| Compound | Symmetry | Theory | Remark | Electron effective mass [mₑ] |
|---|---|---|---|---|
| RbYSTe | R3m, No. 160 | HSE06 | - | 0.52 |
| ordered Sc₀.₅Ga₀.₂₅Al₀.₂₅N | P3m1, No. 156 | TASK | - | 0.32 |
| SrBiSe₃ | C2/m, No. 12 | TASK | - | 0.30 |
| LiAgS | F-43m, No. 216 | r2SCAN | - | 0.11 |
| Cd₂Zn₄Se₄STe | P1, No. 1 | AM05 | - | 0.09 |
| Mg2Zn3Se2Te3 | R3m | LDA | - | 0.13 |
| GaIn₃BAs₅ | Cm, No. 8 | HSE06 | - | 0.05 |
| Mg₂CuInSe₄ | Cm, No. 8 | r²SCAN+rVV10 | doubtful: the gap is so narrow that the bands may be inverted | 0.10 |
| Sb2S5 | Fdd2 | PBEsol | - | 0.96 |
| Mg₄AsPN₆ | Cm, No. 8 | rMGGAC | - | 0.34 |
| Cs3ClBr2 | P-3m1 | PBEsol+SOC | - | 0.37 |
| ordered PtAs₀.₅P₁.₅ | P2₁, No. 4 | v2-sregTM | - | 0.19 |